a vacancy of O at the head-to-tail 90° domain wall on (011) in polar orthorhombic (Pca21) Hf0.5Zr0.5O2 (a twin that exchanges b and c, by the operation (a,c,b), cations ordered in planes that alternate along a, charge 0, defect at (0.25, 0.75, 0.75) of the non-polar parent's cell, 3-fold O site, one defect per 75 Å² of wall) was studied in HSE06 on r²SCAN+rVV10 geometries (remark: not checked against measurements; the wall slides freely from some places), where its E$_{b}$ to the domain wall (positive if attractive) equals 0.251 eV. Within rev-vdW-DF2, Ir(acac)(CO)2 adsorbed on Ir(211) precovered with 7.7 O per nm² (1.82 nm² cell, acac: acetylacetonate) (remark: an adsorbed state may be short-lived; it may split as it lands) is found to have a maximum Ir-C bond length within the adsorbate of 2.12 angstrom. Within r²SCAN, a nearest-neighbor $\mathrm{Si_{Hf}}$–$\mathrm{Ti_{Hf}}$ pair in m-hafnium(IV) oxide (most favourable atomic arrangement for each defect charge) (remark: the spin is unsure; not checked against measurements) is found to have a charge-state transition level (−1/−2) referenced to the VBM of 4.03 eV, a ∂(ε(-1/-2) − E$_{VBM}$)/∂P of 26 meV/GPa and a pressure derivative of the (-1/-2) level depth below the conduction-band minimum of -20 meV/GPa. Pt on Si's site next to interstitial F in diamond cubic Si (Fd-3m) (net spin 1 μB at charge 0 and 0 μB at charge -1, in a metastable form at charge -1) was studied in r²SCAN + one-dimensional multiphonon theory with HSE06 coupling (remark: one charge would lose its carrier to a band; such values missed their lab check badly, and real capture can be far faster), where its direct MPE electron capture cross section at 300 K (initial charge 0) equals 1e-16 cm². Off-center O on the Pt site in platinum dialuminide (Fm$\bar{3}$m) was studied in r²SCAN (remark: not checked against measurements; a lower pair with a displaced host atom isn't counted), where its ΔE$_{f}$ relative to the most stable O site (Pt-rich limit set by E$_{f}$ = 0 for a native defect) equals 0.49 eV. Al/ML-WSe$_{2}$ (single adatom) at 3% biaxial tension was studied in r²SCAN+rVV10 (remark: this method missed its lab check on barriers; may depend on the cell and k-mesh), where its surface migration energy by the hopping mechanism, easiest direction equals 0.332 eV. An ordered monolayer of the silanetriol C12H25F3O3Si (O-H* + R-Si(OH)3 → O-Si(OH)2R* + H2O, R = 12,12,12-trifluorododecyl) on 4H-SiC(0001), with one OH on each top Si atom was studied in optB88-vdW on rev-vdW-DF2 geometries (remark: not checked against measurements; on the hexagonally stacked one of this polytype's two terraces; the silanes aren't cross-linked; a small difference, which magnifies errors), where its reaction energy ΔE$_{r}$ per molecule inserted into the monolayer (from 3.49 to 4.07 molecules/nm², negative if downhill) equals -1.6 eV and its reaction energy ΔE$_{r}$ per molecule inserted into the monolayer (from 4.07 to 4.88 molecules/nm², negative if downhill) equals 2.5 eV. Within r²SCAN, migration of the complex of substitutional Cl and a vacancy on Ru sites along the Σ3 (112) symmetric tilt grain boundary about [1$\bar{1}$0] in CsCl-structured RuAl (remark: not checked against measurements; a path might leave an antisite behind) is found to have a migration energy barrier in the [1$\bar{1}$0] direction of 2.93 eV, a migration energy barrier in the [11$\bar{1}$] direction of 3.15 eV, a lowest activation energy for migration along the boundary minus that in the bulk of 0.64 eV and a migration barrier in the easiest direction minus the bulk's, plus the segregation energy of -0.88 eV. A nearest-neighbor $\mathrm{S_{N}}$–$\mathrm{S_{N}}$ pair in wurtzite aluminium nitride (P6$_{3}$mc) (most favourable atomic arrangement for each defect charge) was studied in DD-r²SCAN (remark: not checked against measurements), where its lowest principal value of the defect elastic dipole, q = -1, Fermi energy at the valence-band maximum (expansion positive) equals 41.4 eV, its intermediate principal double-force moment of the defect (elastic dipole, positive = expansive), charge -1, Fermi level at the top of the valence band equals 41.6 eV and its largest principal value of the elastic dipole tensor in charge state -1 with the Fermi level at the VBM (positive for lattice expansion) equals 47.3 eV. Within r²SCAN, an In atom (bonded to 6 O at 2.08 to 2.41 Å) in amorphous In-Ga oxide (In:Ga = 2:1) (defect-free, quenched sample 8) (remark: such values missed their lab check, which had only other elements; a learned potential made the glass) is found to have a ¹¹⁵In NMR quadrupolar coupling parameter C_Q of 310 MHz and a quadrupolar asymmetry parameter η$_{Q}$ of 0.34. The reaction Zr-O + H2 → Zr-H + H-O of one molecule with one Zr-O bond in amorphous Zr2Al2O7 (at one 2.17 Å bond picked as typical, with the attacked Zr bonded to 7 O, and the leaving O to 1 Al and 2 Zr at angles of 97° and 107° to the bond, with the molecule beside it, before it reacts) was studied in r²SCAN+rVV10 (remark: a learned potential made the glass), where its net Bader charge of the zirconium atom under attack equals 2.66 e, its leaving O Bader charge equals -1.42 e, its Bader effective charge of the attacking H atom from the molecule equals 0.01 e and its AIM charge on the hydrogen atom being transferred equals -0.05 e. Vacancy-mediated silver diffusion in niobium disilicide (P6$_{2}$22) (substitutional on the Si site, paired with V_Si) was studied in optB86b-vdW on r²SCAN geometries (remark: not checked against measurements; activation energies built on it missed their lab check), where its diffusion barrier along [001] equals 0.85 eV, its upper limit on the migration energy for diffusion in all three dimensions equals 1.11 eV and its energy of the highest solute–vacancy exchange transition state above the lowest-energy solute–vacancy pair equals 0.51 eV. The reaction Al-O + H2 → Al-H + H-O of one molecule with one Al-O bond in amorphous HfAl$_{2}$O$_{5}$ network (one site picked for a low TS, d(Al–O) = 1.66 Å, CN(attacked Al) = 4 O, CN(leaving O) = 2 Al, θ(Al–O–Al) = 139°, pre-reactive complex) was studied in r²SCAN+rVV10 (remark: a learned potential made the glass; other bonds change too), where its leaving-group distance d(Al–O_lg) at the attacked Al equals 1.68 angstrom, its distance between the attacked Al and the attacking H of the molecule equals 2.50 angstrom, its d(H_attacking–H_transferred) equals 0.75 angstrom and its internuclear distance r from the migrating H to the leaving-group O equals 2.25 angstrom. Within r²SCAN, an O atom (bonded to 2 In and 2 Zn at 1.92 to 2.50 Å) in a-InZnO (In:Zn = 2:1) (defect-free quenched configuration #5) (remark: such values missed their lab check; a learned potential made the glass) is found to have a ¹⁷O quadrupolar coupling constant C_Q of -2.39 MHz and a quadrupolar asymmetry parameter η$_{Q}$ of 0.54. H substituting for one Mo atom at a depth of 2.1 Å in Mo(110) (H in a side position in the vacancy, including vacancy formation) was studied in r²SCAN+rVV10 on rescaled rev-vdW-DF2 geometries (remark: the same calculation in rev-vdW-DF2 missed its lab check on pure metals; metastable, as the impurity lies lower away from the site), where its substitution energy of H for Mo, H from gaseous ½ H$_{2}$, Mo returned to solid Mo equals 2.70 eV and its ΔE$_{seg}$ (this site minus the equivalent site at 4.4 Å depth) equals -0.01 eV. Within PBEsol + non-self-consistent spin-orbit coupling on rescaled r²SCAN geometries, a free-standing 0.87 nm diameter [110] nanowire of Mo3Si (Pm-3n) (28 atoms per repeat, as Mo21Si7, 300 K, current along the wire) (remark: not checked against measurements) is found to have a ballistic conductance at -0.2 eV relative to the Fermi level of 1.89 G₀, a ballistic conductance at -0.1 eV relative to the Fermi level of 2.56 G₀, a ballistic conductance at +0.1 eV relative to the Fermi level of 2.56 G₀ and a ballistic conductance at +0.2 eV relative to the Fermi level of 2.30 G₀. oxygen vacancy (V_O) in the vicinity of the Al$_{2}$SiO$_{5}$/GaN(0001) interface (1.1 Å into the amorphous Al2SiO5 from interface 2, the N face, (000-1), of GaN against Al2SiO5, total charge 0, reaction: among the atoms of the O vacancy + H2, a step that breaks Al-Si and H-H and forms Al-H, Al-H, Al-H, O-Si and Si-H) was studied in HSE06 + transition-state theory with a kT/h prefactor (remark: one path at one site in one model; a more direct path may be much lower; not checked against measurements), where its log10(k$_{forward}$ [s⁻¹]), ZPE included, at 125 °C equals -11.8, its log10(k$_{forward}$ [s⁻¹]), ZPE included, at 400 °C equals -1.5, its base-10 logarithm of the reverse rate constant (s⁻¹) including zero-point energy at 125 °C equals -13.4 and its base-10 logarithm of the reverse rate constant (s⁻¹) including zero-point energy at 400 °C equals -2.4. hydrogen interstitial near the h-BN–1L WSe$_{2}$ interface (monolayer WSe$_{2}$, 0.5 Å from interface 2, N CN = 1 at q = +1, B CN = 1 at q = -1) was studied in r²SCAN+rVV10 (remark: one site in one model; shallow levels aren't counted; includes a wider rearrangement of the stack), where its stable charge q (E$_{F}$ at the ML WSe$_{2}$ VBM) equals 1 e and its stable defect charge at E$_{C}$ − E$_{F}$ = 0 in 1L WSe$_{2}$ equals -1 e. An O atom (bonded to 4 In at 2.09 to 2.42 Å) in amorphous In-Ga-Zn oxide (In:Ga:Zn = 3:2:1) (defect-free, quenched sample 4) was studied in r²SCAN (remark: such values missed their lab check; a learned potential made the glass), where its ¹⁷O quadrupolar coupling constant C_Q equals 3.15 MHz and its quadrupolar asymmetry parameter η$_{Q}$ equals 0.52. Within HSE, a nearest-neighbor $\mathrm{Sc_{Hf}}$–$\mathrm{H_{i}}$ pair in hafnium zirconate (Pc) (polar orthorhombic phase, Hf and Zr in alternate (001) planes, charge +1, spin 1/2, about C1 symmetry, nucleus: Zr with 7 O at 2.02 to 2.28 Å, 2.28 Å from the atom with the most spin) (remark: the isotropic part lacks core polarization) is found to have an anisotropic component (A∥ − A$_{iso}$)/2 of the ⁹¹Zr hyperfine tensor of 0.29 MHz. Within PBE0-D3(BJ)//ωB97X-D3(BJ), the gas-phase ligand exchange NbH3Cp2 + Al(CH3)3 → NbH3(CH3)Cp + Al(CH3)2Cp (remark: not checked against measurements; one step's saddle wasn't found in DFT) is found to have a singlet TS enthalpy at 298 K with respect to the isolated reactants (step 1 of 2) of 138.8 kJ mol⁻¹. The point defect $\mathrm{W_{Al}}$ in corundum (aluminum(III) oxide) (overall spin moment 0 μB when the defect charge is -3, 1 μB when it is -4) was studied in HISS (remark: one charge is never the lowest (negative U); an unsure charge correction; a lower state was found; from an extrapolated curve; such values missed their lab check), where its energy released on relaxing charge state -4 from the equilibrium geometry of charge state -3 to its own equals 2.89 eV. The point defect $\mathrm{Fe_{i}}$ in bromellite (beryllium monoxide) was studied in DD-RSH-CAM (remark: a lower state may be missing; a further charge may be stable; this method missed its lab check), where its minimum stable charge state equals -4 e. Ru dissolved interstitially in a-SiCN:H with 21% H (total cell charge +1, mean over cells of the lowest-energy site) was studied in r²SCAN (remark: the glass is a bond-switching model; charge or spin leaves the guest in some cells; the guest binds to a flaw of the glass in some cells), where its electrons lost by Ru according to Bader charge analysis equals 0.22 e.